Crystal	Space group	Theory	Remark	ΔE_mix vs. P4/mbm Hf2CrSi2 and P4/mbm Ti2CrSi2 [meV atom⁻¹]
orthorhombic Cr2HfSi4Ti3	Amm2, no. 38	optB86b-vdW	doubtful: it includes the strain energy of another functional's geometry	10.10